Simulation summary

With optB88-vdW//rev-vdW-DF2, we obtain for CH3F adsorbed on Ru/Si-terminated CsCl-type RuSi(110) (remark: the same calculation in rev-vdW-DF2 missed its lab check) a chemisorption or physisorption energy (negative if bound) of -0.26 eV and a formation energy (gas-phase references: CH4, HF, H2) of 0.81 eV.

Calculations on tantalum mononitride [P-6m2, No. 187] with PBEsol on rescaled r2SCAN geometries (remark: not checked against measurements) yield an area-normalized bulk ballistic conductance G_bal/A along [2-1-10] at 300 K of 0.0464 ×10¹⁵ S/m².

With r2SCAN on HSE06 geometries, we obtain for nitrogen on the oxygen site in corundum (aluminum oxide) (charge +2, spin 1/2, about C1 symmetry, nucleus: N with 1 O at 1.44 Å and 3 Al at 1.96 to 2.11 Å, part of the defect and with the most spin) (remark: in a test radical the isotropic part was over 25% off the all-electron value) a ¹⁴N Fermi contact hyperfine constant of 54.0 MHz and a nitrogen-14 anisotropic hyperfine parameter (A∥ − a)/2 of 39.1 MHz.

Calculations on the reaction MoCl5 → MoCl4* + Cl* at a full inhibitor layer of imidazole (bound by imidazole → C3H3N2* + ½ H2; 5.9 per nm²) on clean Mo(110) surface (1.54 nm² surface unit cell, gas-phase pressure of 10 Pa) with transition-state theory on rev-vdW-DF2//r2SCAN+rVV10 (remark: not checked against measurements; each molecule is taken to wait as the bound ion; the adsorbed precursor is ionized, so this holds only at about one per cell; the product can fall back, so it assumes a further step that takes 1 s; with estimated vibrations) yield a log₁₀ of the net reaction rate per surface site (s⁻¹) at 250 °C, side reactions ignored of -5.7, a log₁₀ of the net reaction rate per surface site (s⁻¹) at 400 °C, side reactions ignored of -4.6 and a log₁₀ of the net reaction rate per surface site (s⁻¹) at 550 °C, side reactions ignored of -4.0.